Relaxed structures from a DFT study of Ti substituting for Si at the Σ5 (310)[001] symmetric tilt grain boundary in fluorite CoSi2

They can include metastable forms and reference structures, such as a clean host or a free molecule. Learned potentials proposed many of the starting structures, and made any amorphous part.

A periodic cell (Co58Si115Ti), relaxed in r2SCAN with the first 30 atoms held:
174
Lattice="10.6311 0 0 0 8.4046 0 0 0 24.8159" pbc="T T T"
Co 2.725 0.786 0.029
Si 3.656 7.072 0.006
Co 8.019 0.847 0.064
Si 0.061 6.964 0.959
Si 1.296 2.67 1.147
Si 9.299 2.707 1.142
Si 6.72 2.503 1.173
Si 3.938 2.69 1.153
Co 5.468 6.508 1.215
Co 7.831 4.404 1.833
Si 4.041 0.046 1.969
Si 6.635 0.032 1.978
Si 9.235 0.237 1.963
Si 1.421 0.259 1.953
Co 2.629 4.325 1.968
Co 8.079 4.057 22.852
Si 1.355 8.123 22.975
Si 9.35 8.109 22.986
Si 1.401 2.174 23.518
Si 9.254 2.189 23.509
Co 5.449 6.568 23.541
Si 6.733 2.352 23.583
Si 3.936 2.537 23.591
Co 0.077 6.292 23.7
Co 10.608 3.738 24.37
Si 6.377 4.64 24.621
Co 4.04 4.792 24.641
Si 8.87 5.306 24.746
Si 1.798 5.151 24.792
Si 7.248 7.15 24.793
Co 5.317 1.777 2.723
Co 10.609 1.855 2.804
Si 1.362 5.998 2.817
Si 9.261 6.001 2.778
Si 3.981 5.969 2.878
Si 6.684 6.013 3.002
Si 9.245 3.537 3.614
Co 2.661 7.723 3.633
Si 1.342 3.512 3.665
Si 3.987 3.475 3.67
Si 6.623 3.485 3.657
Co 8.011 7.73 3.672
Co 10.602 5.2 4.445
Si 1.318 0.992 4.494
Si 4.008 0.985 4.499
Si 6.637 0.985 4.507
Si 9.314 1.011 4.513
Co 5.318 5.153 4.56
Co 2.661 2.649 5.348
Co 7.97 2.675 5.322
Si 1.322 6.875 5.319
Si 3.997 6.878 5.337
Si 6.652 6.879 5.371
Si 9.309 6.881 5.359
Si 1.328 4.367 6.141
Co 5.33 0.151 6.202
Co 10.626 0.157 6.181
Si 3.985 4.318 6.198
Si 6.679 4.354 6.216
Si 9.303 4.367 6.174
Si 1.328 1.83 7.036
Si 3.975 1.802 7.048
Co 2.667 6.036 7
Co 7.984 6.065 7.048
Si 6.682 1.821 7.062
Si 9.299 1.854 7.05
Si 1.331 7.696 7.808
Co 5.356 3.503 7.878
Co 0.024 3.554 7.853
Si 4.004 7.711 7.898
Si 6.645 7.73 7.916
Si 9.3 7.758 7.884
Si 4.026 5.205 8.629
Si 1.359 5.219 8.683
Si 6.685 5.187 8.709
Si 9.357 5.255 8.69
Co 2.595 0.913 8.757
Co 7.993 1.011 8.813
Si 3.958 2.623 9.417
Si 1.349 2.693 9.521
Si 9.361 2.709 9.555
Co 5.304 6.851 9.643
Co 0.051 7.019 9.584
Si 6.653 2.755 9.674
Co 2.789 4.331 10.319
Si 6.572 0.151 10.382
Co 8.109 4.416 10.381
Si 3.886 0.141 10.546
Si 1.341 0.257 10.635
Si 9.332 0.301 10.571
Co 5.143 1.871 11.148
Si 1.364 6.021 11.095
Si 9.172 6.295 11.109
Si 6.661 5.935 11.198
Si 3.925 6.044 11.173
Co 0.059 2.085 11.365
Si 1.601 3.613 12.072
Co 10.321 4.722 12.108
Si 4.19 3.691 12.235
Si 8.77 3.135 12.273
Co 6.547 3.614 12.267
Si 6.951 1.357 12.42
Co 2.598 7.422 12.473
Co 7.869 7.68 12.453
Ti 2.553 1.453 13.082
Si 10.562 1.463 13.42
Co 5.124 1.801 13.601
Si 1.242 5.673 13.568
Si 6.648 5.676 13.558
Si 3.882 5.811 13.584
Si 9.185 5.888 13.596
Co 2.701 3.957 14.181
Co 8.039 4.062 14.338
Si 4.042 8.274 14.338
Si 1.334 8.056 14.369
Si 9.189 8.202 14.397
Si 6.556 8.348 14.379
Co 5.297 6.571 15.129
Si 6.609 2.441 15.217
Co 10.601 6.558 15.241
Si 1.31 2.444 15.251
Si 9.242 2.411 15.279
Si 3.95 2.404 15.365
Co 2.6 0.685 15.963
Si 1.343 4.881 16.038
Si 3.957 4.898 16.034
Co 7.929 0.699 16.051
Si 6.646 4.907 16.06
Si 9.266 4.889 16.083
Co 0.003 3.213 16.892
Co 5.296 3.256 16.927
Si 1.318 7.415 16.913
Si 3.979 7.433 16.872
Si 6.6 7.411 16.895
Si 9.271 7.425 16.921
Si 1.327 1.513 17.729
Si 3.962 1.518 17.729
Si 9.279 1.537 17.743
Si 6.617 1.55 17.746
Co 2.663 5.742 17.714
Co 7.938 5.749 17.75
Si 9.275 4.047 18.559
Si 1.335 4.053 18.567
Si 3.976 4.07 18.615
Si 6.622 4.074 18.604
Co 5.289 8.257 18.59
Co 10.626 8.261 18.573
Co 2.652 2.353 19.406
Co 7.951 2.379 19.433
Si 1.336 6.573 19.425
Si 9.29 6.58 19.422
Si 3.973 6.573 19.454
Si 6.638 6.592 19.462
Si 1.346 0.664 20.245
Si 9.292 0.699 20.228
Co 10.609 4.872 20.223
Si 4.001 0.713 20.3
Si 6.617 0.708 20.272
Co 5.299 4.891 20.328
Si 1.278 3.153 21.057
Si 3.913 3.237 21.1
Si 6.682 3.245 21.12
Si 9.32 3.171 21.085
Co 2.667 7.438 21.167
Co 8.016 7.467 21.156
Si 1.316 5.744 21.849
Si 6.724 5.706 21.894
Si 9.324 5.729 21.916
Co 10.628 1.366 21.958
Co 5.31 1.626 22.035
Si 3.954 5.66 22.055
Co 2.453 4.037 22.773
Si 4.025 8.313 22.779
Si 6.653 8.321 22.753

A periodic cell (Co58Si115Ti), relaxed in r2SCAN with the first 30 atoms held:
174
Lattice="10.6311 0 0 0 8.4046 0 0 0 24.8159" pbc="T T T"
Co 2.725 0.786 0.029
Si 3.656 7.072 0.006
Co 8.019 0.847 0.064
Si 0.061 6.964 0.959
Si 1.296 2.67 1.147
Si 9.299 2.707 1.142
Si 6.72 2.503 1.173
Si 3.938 2.69 1.153
Co 5.468 6.508 1.215
Co 7.831 4.404 1.833
Si 4.041 0.046 1.969
Si 6.635 0.032 1.978
Si 9.235 0.237 1.963
Si 1.421 0.259 1.953
Co 2.629 4.325 1.968
Co 8.079 4.057 22.852
Si 1.355 8.123 22.975
Si 9.35 8.109 22.986
Si 1.401 2.174 23.518
Si 9.254 2.189 23.509
Co 5.449 6.568 23.541
Si 6.733 2.352 23.583
Si 3.936 2.537 23.591
Co 0.077 6.292 23.7
Co 10.608 3.738 24.37
Si 6.377 4.64 24.621
Co 4.04 4.792 24.641
Si 8.87 5.306 24.746
Si 1.798 5.151 24.792
Si 7.248 7.15 24.793
Co 5.314 1.78 2.723
Co 10.605 1.857 2.805
Si 1.358 5.997 2.818
Si 9.255 6.005 2.781
Si 3.973 5.974 2.876
Si 6.675 6.01 3.007
Si 9.235 3.535 3.621
Co 2.652 7.724 3.636
Si 1.337 3.515 3.665
Si 3.981 3.478 3.671
Si 6.61 3.489 3.66
Co 7.996 7.735 3.671
Co 10.6 5.201 4.447
Si 1.315 1 4.495
Si 3.992 0.994 4.496
Si 6.617 0.987 4.513
Si 9.304 1.014 4.512
Co 5.294 5.157 4.565
Co 2.658 2.659 5.349
Co 7.946 2.674 5.333
Si 1.32 6.875 5.331
Si 3.973 6.875 5.347
Si 9.307 6.893 5.34
Si 6.618 6.898 5.364
Si 1.325 4.374 6.149
Co 5.289 0.166 6.208
Co 10.63 0.165 6.179
Si 3.964 4.332 6.224
Si 6.631 4.343 6.222
Si 9.28 4.37 6.152
Si 1.318 1.849 7.037
Si 9.279 1.845 7.037
Co 2.654 6.044 7.041
Co 7.955 6.068 6.999
Si 3.948 1.832 7.084
Si 6.637 1.835 7.075
Co 0.004 3.559 7.84
Si 1.329 7.732 7.828
Si 9.262 7.755 7.831
Co 5.298 3.519 7.933
Si 3.974 7.727 7.896
Si 6.61 7.728 7.922
Si 9.344 5.292 8.627
Si 1.303 5.248 8.7
Si 3.941 5.189 8.732
Si 6.633 5.228 8.65
Co 2.577 0.978 8.796
Co 7.959 0.965 8.787
Si 3.916 2.706 9.542
Si 9.288 2.682 9.464
Si 1.26 2.707 9.573
Co 10.617 7.081 9.563
Si 6.663 2.727 9.655
Co 5.306 6.856 9.652
Co 8.066 4.431 10.233
Si 3.997 0.153 10.365
Co 2.566 4.364 10.471
Si 6.649 0.173 10.557
Si 1.272 0.319 10.62
Si 9.225 0.282 10.624
Si 9.244 6.173 11.081
Si 1.397 6.262 11.089
Co 5.245 1.886 11.185
Si 6.677 5.903 11.173
Si 3.907 6.088 11.185
Co 10.483 2.088 11.354
Co 0.162 4.68 11.971
Si 8.862 3.567 12.143
Co 6.566 3.66 12.189
Si 1.779 3.046 12.327
Si 4.247 3.8 12.261
Si 3.427 1.264 12.41
Co 7.925 7.444 12.466
Co 2.625 7.573 12.493
Ti 7.987 1.477 13.15
Si 0 1.437 13.412
Si 9.362 5.681 13.546
Co 5.285 1.763 13.605
Si 1.358 5.738 13.561
Si 6.69 5.657 13.558
Si 3.898 5.888 13.594
Co 2.75 4.022 14.263
Co 8.016 3.988 14.297
Si 6.521 8.262 14.322
Si 9.252 8.037 14.362
Si 1.388 8.158 14.393
Si 4.004 8.342 14.394
Co 5.317 6.57 15.137
Si 1.4 2.409 15.229
Co 0.021 6.525 15.219
Si 3.993 2.379 15.322
Si 6.633 2.421 15.28
Si 9.324 2.426 15.277
Co 7.995 0.682 15.95
Si 1.394 4.867 16.041
Si 6.675 4.898 16.047
Si 9.285 4.872 16.049
Co 2.649 0.673 16.069
Si 4.007 4.894 16.065
Co 0.037 3.208 16.877
Co 5.337 3.238 16.934
Si 1.337 7.391 16.913
Si 4.019 7.409 16.91
Si 6.646 7.424 16.864
Si 9.307 7.409 16.897
Si 6.672 1.514 17.713
Si 9.303 1.517 17.712
Co 2.69 5.73 17.736
Co 7.966 5.746 17.73
Si 1.344 1.52 17.753
Si 4.003 1.528 17.755
Si 9.301 4.042 18.546
Si 1.355 4.044 18.567
Si 4.004 4.054 18.612
Si 6.652 4.074 18.605
Co 0.005 8.252 18.566
Co 5.343 8.251 18.591
Co 2.671 2.356 19.428
Co 7.978 2.365 19.407
Si 1.352 6.571 19.425
Si 9.306 6.573 19.416
Si 4 6.577 19.461
Si 6.669 6.578 19.457
Si 1.357 0.661 20.245
Si 9.31 0.69 20.221
Co 10.621 4.867 20.219
Si 4.024 0.703 20.29
Si 6.643 0.71 20.277
Co 5.321 4.886 20.324
Si 1.286 3.15 21.063
Si 3.93 3.24 21.108
Si 6.702 3.235 21.108
Si 9.328 3.167 21.077
Co 2.678 7.437 21.17
Co 8.031 7.462 21.152
Si 1.323 5.745 21.85
Si 6.732 5.707 21.894
Si 9.334 5.722 21.912
Co -0.001 1.365 21.958
Co 5.32 1.624 22.033
Si 3.966 5.658 22.05
Si 6.661 8.315 22.749
Co 2.46 4.039 22.774
Si 4.031 8.316 22.78

A periodic cell (Co58Si115Ti), relaxed in r2SCAN with the first 30 atoms held:
174
Lattice="10.6311 0 0 0 8.4046 0 0 0 24.8159" pbc="T T T"
Co 2.725 0.786 0.029
Si 3.656 7.072 0.006
Co 8.019 0.847 0.064
Si 0.061 6.964 0.959
Si 1.296 2.67 1.147
Si 9.299 2.707 1.142
Si 6.72 2.503 1.173
Si 3.938 2.69 1.153
Co 5.468 6.508 1.215
Co 7.831 4.404 1.833
Si 4.041 0.046 1.969
Si 6.635 0.032 1.978
Si 9.235 0.237 1.963
Si 1.421 0.259 1.953
Co 2.629 4.325 1.968
Co 8.079 4.057 22.852
Si 1.355 8.123 22.975
Si 9.35 8.109 22.986
Si 1.401 2.174 23.518
Si 9.254 2.189 23.509
Co 5.449 6.568 23.541
Si 6.733 2.352 23.583
Si 3.936 2.537 23.591
Co 0.077 6.292 23.7
Co 10.608 3.738 24.37
Si 6.377 4.64 24.621
Co 4.04 4.792 24.641
Si 8.87 5.306 24.746
Si 1.798 5.151 24.792
Si 7.248 7.15 24.793
Co 5.316 1.777 2.718
Co 10.608 1.855 2.805
Si 1.363 6.001 2.811
Si 9.257 6.005 2.771
Si 3.977 5.972 2.875
Si 6.681 6.012 3.003
Si 6.613 3.488 3.647
Si 9.241 3.539 3.608
Co 2.657 7.721 3.633
Si 1.34 3.516 3.657
Si 3.991 3.48 3.66
Co 8.005 7.73 3.672
Co 10.602 5.207 4.428
Si 1.322 0.995 4.495
Si 3.997 0.988 4.489
Si 6.628 0.983 4.497
Si 9.316 1.003 4.51
Co 5.307 5.155 4.561
Co 2.671 2.662 5.33
Co 7.952 2.673 5.308
Si 1.322 6.875 5.328
Si 3.977 6.869 5.342
Si 9.312 6.885 5.35
Si 6.644 6.879 5.37
Si 1.335 4.382 6.118
Si 9.293 4.367 6.134
Co 0.011 0.148 6.188
Co 5.306 0.154 6.186
Si 3.965 4.341 6.212
Si 6.659 4.348 6.211
Si 1.345 1.832 7.012
Si 6.636 1.835 7.037
Si 9.288 1.831 6.991
Co 2.64 6.05 7.036
Co 7.987 6.045 7.029
Si 3.982 1.841 7.051
Co 0.018 3.545 7.779
Co 5.33 3.544 7.903
Si 1.326 7.75 7.916
Si 3.993 7.707 7.863
Si 6.622 7.692 7.88
Si 9.296 7.739 7.867
Co 7.944 0.976 8.732
Si 1.292 5.242 8.69
Si 3.938 5.181 8.701
Si 6.738 5.157 8.716
Si 9.349 5.241 8.675
Co 2.639 0.992 8.761
Si 9.306 2.662 9.358
Si 1.289 2.715 9.499
Si 3.937 2.725 9.498
Si 6.656 2.743 9.619
Co 5.344 6.775 9.627
Co 10.607 7.019 9.608
Si 4.037 0.111 10.292
Si 6.631 0.091 10.377
Co 8.202 4.299 10.413
Co 2.571 4.366 10.428
Si 9.241 0.278 10.534
Ti 1.313 0.391 10.793
Co 5.237 1.839 11.134
Si 1.392 6.199 11.132
Si 9.23 6.204 11.145
Si 6.697 5.824 11.191
Si 3.92 6.043 11.174
Co 10.403 2.222 11.282
Co 0.023 4.662 12.001
Si 1.752 3.02 12.206
Si 4.226 3.717 12.175
Si 3.404 1.178 12.335
Co 6.577 3.621 12.283
Si 6.973 1.318 12.437
Co 7.864 7.583 12.444
Si 8.798 3.285 12.488
Co 2.677 7.451 12.569
Si 10.514 1.417 13.325
Co 5.124 1.859 13.618
Si 1.342 5.664 13.571
Si 6.676 5.721 13.584
Si 9.327 5.725 13.58
Si 3.928 5.806 13.609
Co 2.77 3.904 14.194
Co 7.97 4.097 14.426
Si 1.384 8.148 14.355
Si 9.189 8.132 14.354
Si 3.984 8.329 14.396
Si 6.558 8.328 14.385
Si 1.332 2.358 15.159
Si 9.24 2.405 15.226
Co 0.021 6.547 15.216
Co 5.296 6.591 15.164
Si 6.615 2.427 15.275
Si 3.94 2.365 15.415
Co 7.953 0.676 16.031
Si 1.381 4.841 16.009
Co 2.607 0.655 16.073
Si 3.984 4.879 16.052
Si 6.626 4.917 16.113
Si 9.28 4.898 16.093
Co 0.016 3.19 16.834
Si 1.313 7.38 16.923
Si 3.988 7.409 16.918
Si 6.619 7.411 16.912
Si 9.3 7.41 16.902
Co 5.3 3.236 16.977
Si 1.317 1.52 17.749
Si 6.638 1.53 17.748
Si 9.291 1.525 17.725
Co 2.665 5.712 17.722
Si 3.972 1.509 17.777
Co 7.958 5.754 17.77
Si 1.326 4.029 18.549
Si 9.295 4.03 18.538
Si 3.975 4.059 18.638
Si 6.642 4.074 18.62
Co 5.31 8.248 18.61
Co 10.626 8.253 18.58
Co 2.646 2.354 19.433
Co 7.969 2.371 19.428
Si 1.341 6.564 19.423
Si 9.3 6.578 19.432
Si 3.975 6.565 19.459
Si 6.651 6.585 19.479
Si 9.298 0.693 20.23
Co 10.611 4.862 20.213
Si 1.345 0.657 20.252
Si 4.003 0.706 20.306
Si 6.631 0.708 20.283
Co 5.306 4.886 20.337
Si 1.273 3.154 21.068
Si 3.916 3.236 21.111
Si 6.693 3.239 21.118
Si 9.324 3.167 21.086
Co 2.667 7.431 21.172
Co 8.023 7.464 21.166
Si 1.313 5.737 21.847
Si 6.728 5.704 21.901
Si 9.332 5.723 21.915
Co 10.628 1.365 21.961
Co 5.313 1.624 22.036
Si 3.957 5.657 22.061
Co 2.453 4.038 22.777
Si 4.026 8.312 22.781
Si 6.656 8.32 22.756

A periodic cell (Co58Si115Ti), relaxed in r2SCAN with the first 30 atoms held:
174
Lattice="10.6311 0 0 0 8.4046 0 0 0 24.8159" pbc="T T T"
Co 2.725 0.786 0.029
Si 3.656 7.072 0.006
Co 8.019 0.847 0.064
Si 0.061 6.964 0.959
Si 1.296 2.67 1.147
Si 9.299 2.707 1.142
Si 6.72 2.503 1.173
Si 3.938 2.69 1.153
Co 5.468 6.508 1.215
Co 7.831 4.404 1.833
Si 4.041 0.046 1.969
Si 6.635 0.032 1.978
Si 9.235 0.237 1.963
Si 1.421 0.259 1.953
Co 2.629 4.325 1.968
Co 8.079 4.057 22.852
Si 1.355 8.123 22.975
Si 9.35 8.109 22.986
Si 1.401 2.174 23.518
Si 9.254 2.189 23.509
Co 5.449 6.568 23.541
Si 6.733 2.352 23.583
Si 3.936 2.537 23.591
Co 0.077 6.292 23.7
Co 10.608 3.738 24.37
Si 6.377 4.64 24.621
Co 4.04 4.792 24.641
Si 8.87 5.306 24.746
Si 1.798 5.151 24.792
Si 7.248 7.15 24.793
Co 5.313 1.776 2.718
Co 10.604 1.854 2.805
Si 1.358 5.998 2.811
Si 9.254 6.005 2.771
Si 3.974 5.971 2.875
Si 6.676 6.008 3.004
Si 6.607 3.489 3.647
Si 9.233 3.538 3.61
Co 2.651 7.72 3.635
Si 1.333 3.514 3.658
Si 3.984 3.476 3.661
Co 7.999 7.727 3.671
Co 10.593 5.205 4.429
Si 1.304 0.986 4.496
Si 3.992 0.985 4.489
Si 6.624 0.981 4.498
Si 9.299 1.011 4.509
Co 5.3 5.151 4.56
Co 2.659 2.652 5.334
Co 7.938 2.678 5.31
Si 1.308 6.874 5.326
Si 3.972 6.865 5.341
Si 6.636 6.876 5.37
Si 9.298 6.879 5.353
Si 1.317 4.37 6.118
Si 9.275 4.373 6.136
Co 5.308 0.149 6.187
Co 10.6 0.149 6.189
Si 3.959 4.329 6.203
Si 6.646 4.351 6.224
Si 1.315 1.819 6.997
Si 3.977 1.82 7.042
Si 6.626 1.847 7.047
Si 9.254 1.837 7.023
Co 2.635 6.026 7.024
Co 7.976 6.06 7.038
Co 0.001 3.539 7.781
Si 1.301 7.706 7.843
Co 5.3 3.537 7.91
Si 3.986 7.684 7.858
Si 6.613 7.708 7.895
Si 9.267 7.773 7.933
Co 2.623 0.939 8.71
Si 1.291 5.225 8.688
Si 3.898 5.152 8.72
Si 6.688 5.181 8.699
Si 9.345 5.246 8.671
Co 7.915 1.014 8.791
Si 1.311 2.67 9.421
Si 9.322 2.702 9.448
Si 3.912 2.684 9.476
Co 5.266 6.774 9.627
Co 0.005 7.009 9.596
Si 6.622 2.758 9.662
Si 3.933 0.084 10.356
Si 6.529 0.097 10.353
Co 8.123 4.381 10.357
Si 1.308 0.274 10.515
Co 2.524 4.283 10.475
Ti 9.242 0.362 10.74
Si 1.347 6.158 11.132
Si 9.218 6.184 11.13
Co 5.138 1.837 11.156
Si 6.654 5.866 11.191
Si 3.873 6.011 11.178
Co 0.059 2.191 11.273
Co 10.623 4.639 12.045
Co 6.545 3.614 12.22
Si 8.792 3.159 12.285
Si 4.228 3.749 12.279
Si 3.375 1.22 12.417
Si 7.019 1.306 12.362
Si 1.784 3.109 12.476
Co 2.632 7.515 12.472
Co 7.858 7.518 12.506
Si 10.606 1.411 13.327
Co 5.217 1.813 13.626
Si 1.321 5.712 13.577
Si 6.671 5.656 13.57
Si 9.3 5.735 13.576
Si 3.911 5.897 13.604
Co 2.78 4.047 14.308
Co 8.02 4.022 14.34
Si 9.197 8.138 14.347
Si 1.403 8.163 14.365
Si 4.011 8.343 14.403
Si 6.585 8.343 14.38
Si 1.392 2.403 15.188
Si 9.298 2.372 15.195
Co 0.008 6.566 15.221
Co 5.325 6.6 15.152
Si 6.664 2.412 15.285
Si 3.98 2.397 15.389
Co 7.987 0.673 16.04
Co 2.639 0.675 16.068
Si 1.386 4.887 16.05
Si 4.022 4.912 16.09
Si 6.668 4.903 16.064
Si 9.29 4.875 16.052
Co 0.034 3.197 16.834
Si 1.331 7.398 16.917
Si 4.014 7.422 16.92
Si 6.641 7.412 16.9
Si 9.314 7.407 16.913
Co 5.342 3.244 16.968
Si 6.664 1.529 17.748
Si 9.314 1.533 17.725
Co 2.687 5.742 17.746
Co 7.974 5.74 17.745
Si 1.338 1.525 17.75
Si 3.998 1.527 17.769
Si 1.346 4.043 18.55
Si 9.312 4.031 18.532
Si 3.995 4.064 18.626
Si 6.661 4.078 18.622
Co 0.013 8.258 18.582
Co 5.333 8.255 18.607
Co 2.663 2.362 19.43
Co 7.985 2.375 19.429
Si 1.351 6.574 19.432
Si 9.308 6.577 19.42
Si 3.997 6.58 19.473
Si 6.669 6.582 19.463
Si 9.31 0.693 20.227
Co 10.622 4.866 20.212
Si 1.36 0.665 20.254
Si 4.016 0.709 20.3
Si 6.645 0.713 20.284
Co 5.319 4.89 20.334
Si 1.284 3.155 21.066
Si 3.927 3.242 21.11
Si 6.701 3.239 21.116
Si 9.334 3.171 21.087
Co 2.676 7.437 21.178
Co 8.032 7.463 21.158
Si 1.32 5.742 21.849
Si 6.736 5.709 21.899
Si 9.337 5.721 21.912
Co 0.001 1.367 21.962
Co 5.318 1.625 22.035
Si 3.962 5.659 22.057
Co 2.458 4.039 22.777
Si 4.03 8.317 22.785
Si 6.66 8.317 22.751

A periodic cell (Co58Si115Ti), relaxed in r2SCAN with the first 30 atoms held:
174
Lattice="10.6311 0 0 0 8.4046 0 0 0 24.8159" pbc="T T T"
Co 2.725 0.786 0.029
Si 3.656 7.072 0.006
Co 8.019 0.847 0.064
Si 0.061 6.964 0.959
Si 1.296 2.67 1.147
Si 9.299 2.707 1.142
Si 6.72 2.503 1.173
Si 3.938 2.69 1.153
Co 5.468 6.508 1.215
Co 7.831 4.404 1.833
Si 4.041 0.046 1.969
Si 6.635 0.032 1.978
Si 9.235 0.237 1.963
Si 1.421 0.259 1.953
Co 2.629 4.325 1.968
Co 8.079 4.057 22.852
Si 1.355 8.123 22.975
Si 9.35 8.109 22.986
Si 1.401 2.174 23.518
Si 9.254 2.189 23.509
Co 5.449 6.568 23.541
Si 6.733 2.352 23.583
Si 3.936 2.537 23.591
Co 0.077 6.292 23.7
Co 10.608 3.738 24.37
Si 6.377 4.64 24.621
Co 4.04 4.792 24.641
Si 8.87 5.306 24.746
Si 1.798 5.151 24.792
Si 7.248 7.15 24.793
Co 5.315 1.774 2.72
Co 10.608 1.852 2.806
Si 1.358 5.992 2.812
Si 9.261 5.996 2.777
Si 3.98 5.964 2.875
Si 6.676 6.003 3.004
Si 9.233 3.525 3.614
Co 2.658 7.716 3.628
Si 1.348 3.502 3.663
Si 3.987 3.467 3.667
Si 6.615 3.476 3.653
Co 8.002 7.721 3.669
Co 10.602 5.183 4.438
Si 1.321 0.984 4.49
Si 4.005 0.974 4.498
Si 6.621 0.967 4.503
Si 9.312 0.995 4.506
Co 5.307 5.139 4.564
Co 2.675 2.637 5.345
Co 7.946 2.653 5.317
Si 1.323 6.859 5.31
Si 3.984 6.857 5.331
Si 9.304 6.865 5.339
Si 6.64 6.863 5.369
Si 1.334 4.349 6.128
Si 9.284 4.341 6.136
Co 0.001 0.138 6.172
Co 5.309 0.134 6.203
Si 3.987 4.299 6.224
Si 6.636 4.31 6.227
Si 1.342 1.811 7.021
Si 9.279 1.816 7.009
Co 2.656 6.014 6.997
Co 7.973 6.013 7.018
Si 3.98 1.808 7.082
Si 6.648 1.804 7.058
Co 0.006 3.515 7.797
Si 1.361 7.708 7.802
Si 9.264 7.72 7.809
Si 4 7.661 7.88
Si 6.617 7.657 7.896
Co 5.324 3.483 7.952
Si 1.278 5.251 8.649
Si 3.9 5.126 8.703
Si 6.74 5.117 8.709
Si 9.366 5.246 8.653
Co 2.637 0.929 8.769
Co 7.964 0.929 8.769
Si 9.327 2.618 9.431
Si 1.316 2.662 9.488
Co 10.626 7.093 9.522
Si 3.911 2.724 9.619
Co 5.32 6.689 9.62
Si 6.705 2.745 9.669
Si 3.99 8.403 10.344
Co 8.235 4.328 10.382
Co 2.472 4.387 10.397
Si 6.657 8.356 10.377
Si 1.301 0.318 10.597
Si 9.296 0.282 10.593
Co 5.308 1.683 11.085
Si 1.354 6.244 11.079
Si 9.267 6.203 11.082
Si 6.685 5.762 11.188
Si 3.851 6.012 11.191
Co 10.601 2.143 11.294
Co 0.035 4.698 11.995
Si 1.801 3.183 12.339
Co 6.692 3.488 12.258
Si 7.087 1.227 12.371
Si 3.499 1.251 12.369
Si 8.912 3.258 12.421
Ti 4.293 3.636 12.354
Co 7.949 7.52 12.416
Co 2.592 7.634 12.432
Si 10.606 1.484 13.369
Co 5.329 1.665 13.619
Si 6.649 5.646 13.564
Si 1.266 5.834 13.551
Si 9.31 5.772 13.557
Si 3.82 5.916 13.594
Si 9.184 8.194 14.332
Co 8.028 4.077 14.385
Co 2.565 4.167 14.351
Si 1.397 8.23 14.363
Si 4.014 8.327 14.387
Si 6.619 8.277 14.374
Co 5.303 6.582 15.145
Si 9.282 2.417 15.248
Si 1.347 2.451 15.225
Si 3.96 2.506 15.199
Co 10.606 6.65 15.228
Si 6.651 2.436 15.263
Co 2.654 0.729 16.029
Co 7.975 0.698 16.046
Si 3.952 4.93 16.066
Si 6.65 4.925 16.07
Si 9.291 4.929 16.074
Si 1.307 4.951 16.087
Co 10.629 3.231 16.898
Co 5.301 3.268 16.911
Si 1.337 7.448 16.907
Si 6.614 7.435 16.889
Si 9.291 7.437 16.929
Si 3.999 7.452 16.904
Si 1.335 1.553 17.736
Si 3.991 1.563 17.723
Si 6.634 1.562 17.736
Si 9.292 1.553 17.742
Co 2.669 5.78 17.758
Co 7.948 5.772 17.753
Si 1.347 4.07 18.563
Si 3.984 4.087 18.606
Si 6.628 4.086 18.597
Si 9.271 4.068 18.558
Co 0.008 8.281 18.576
Co 5.316 8.28 18.6
Co 2.666 2.378 19.419
Co 7.958 2.393 19.43
Si 1.334 6.598 19.439
Si 9.301 6.599 19.425
Si 3.991 6.6 19.47
Si 6.649 6.607 19.465
Si 1.358 0.685 20.244
Si 9.298 0.711 20.224
Co 10.612 4.883 20.22
Si 4.007 0.727 20.293
Si 6.632 0.725 20.283
Co 5.311 4.904 20.324
Si 1.28 3.164 21.059
Si 9.325 3.179 21.085
Si 3.926 3.252 21.105
Si 6.686 3.252 21.118
Co 2.668 7.452 21.176
Co 8.023 7.476 21.158
Si 1.321 5.75 21.851
Si 6.731 5.715 21.894
Si 9.327 5.732 21.914
Co -0.001 1.369 21.959
Co 5.312 1.631 22.035
Si 3.957 5.671 22.051
Co 2.457 4.042 22.773
Si 4.029 8.32 22.783
Si 6.656 8.322 22.753
